Simulation summary

Within r2SCAN+rVV10, DyAgTe₂ (P4̄2₁m, No. 113) is found to have a cv at 298 K of 0.186 J/(g K).

Within DFT-r2SCAN, Hf₇ZrO₁₆ (P1, No. 1) is found to have a cv at 298 K of 0.283 J/(g K).

Within DFT-r2SCAN, Ba₂SrSc₂O₆ (I4/mmm, No. 139) is found to have a cv at 298 K of 0.421 J/(g K).

Cu₂Te₂O₅Br₂ (P4̄, No. 81) was studied in DFT-r2SCAN, where its cv at 298 K equals 0.366 J/(g K).

magnesium dititanate (MgTi₂O₅) (Cmc2₁, No. 36) was studied in DFT-r2SCAN, where its cv at 298 K equals 0.729 J/(g K).

Within DFT-r2SCAN, CuCrHfS₄ (Cm, No. 8) is found to have a cv at 298 K of 0.372 J/(g K).

Within DFT-r2SCAN, Nd₃NiAlS₇ (P6₃, No. 173) is found to have a cv at 298 K of 0.365 J/(g K).

Within r2SCAN+U, Ca₄VF₁₀ (C2/m, No. 12) is found to have a cv at 298 K of 0.811 J/(g K).